DFT results

When the reaction Si2Cl6(g) → Si2Cl5* + Cl* (dissociative adsorption) at neighbouring atoms of two dimers in one row (bare Si and bare Si) on otherwise hydrogen-terminated Si(001) 2x1 surface (2.36 nm² cell) is calculated with r2SCAN+rVV10, the bond distance of the new Si-Si bond in the product state is 2.35 angstrom and the Cl-Si bond length of the newly formed bond in the product is 2.08 angstrom.